First-principles data

amorphous Ge32As5Se63
functional: DFT-r2SCAN
remark: a learned potential made the glass
static relative permittivity: 9.39

glassy HfO<sub>2</sub>–SiO<sub>2</sub>–Nb<sub>2</sub>O<sub>5</sub> (71 mol% HfO<sub>2</sub>, 19.7 mol% SiO<sub>2</sub>, 9.3 mol% Nb<sub>2</sub>O<sub>5</sub>)
functional: r2SCAN+rVV10
remark: a learned potential made the glass
material density: 7.338 g/cm3
modulus of elasticity: 127 GPa
mean cation coordination number: 5.88
mean bond distance: 2.029 Å
ΔE<sub>form</sub>: -3.41 eV per atom

amorphous Ge20Te58S22
functional: r2SCAN with HSE06's shift
remark: a learned potential made the glass
index of refraction at 1550 nm: 4.033

glassy GeO<sub>2</sub>–BaO (84 mol% GeO<sub>2</sub>, 16 mol% BaO)
functional: r2SCAN+rVV10
remark: a learned potential made the glass
material density: 4.356 g/cm3
modulus of elasticity: 52.4 GPa
mean cation coordination number: 4.83
mean bond distance: 2.045 Å
ΔE<sub>form</sub>: -1.95 eV per atom

glassy HfO<sub>2</sub>–Al<sub>2</sub>O<sub>3</sub>–ZrO<sub>2</sub>–TiO<sub>2</sub> (66.3 mol% HfO<sub>2</sub>, 10.5 mol% Al<sub>2</sub>O<sub>3</sub>, 17.7 mol% ZrO<sub>2</sub>, 5.5 mol% TiO<sub>2</sub>)
functional: r2SCAN+rVV10
remark: a learned potential made the glass
material density: 7.528 g/cm3
modulus of elasticity: 132 GPa
mean cation coordination number: 5.95
mean bond distance: 2.056 Å
ΔE<sub>form</sub>: -3.60 eV per atom

glassy Si<sub>0.62</sub>B<sub>0.27</sub>Ba<sub>0.11</sub>O<sub>1.3</sub>N<sub>0.3</sub>
functional: r2SCAN with HSE06's shift
remark: a learned potential made the glass
computed Tauc band gap: 5.48 eV
index of refraction at 633 nm: 1.604

glassy C<sub>48</sub>H<sub>14</sub>Si<sub>38</sub> (2.249 g/cm3)
functional: r2SCAN+rVV10
remark: a learned potential made the glass
modulus of elasticity: 173 GPa
mean bond distance: 1.890 Å
ΔE<sub>form</sub>: 0.218 eV per atom
pressure: -6.0 GPa

glassy B<sub>0.63</sub>Ca<sub>0.37</sub>O<sub>0.89</sub>N<sub>0.28</sub>
functional: r2SCAN+rVV10
remark: a learned potential made the glass
mean bond distance: 1.970 Å
ΔE<sub>form</sub>: -2.45 eV per atom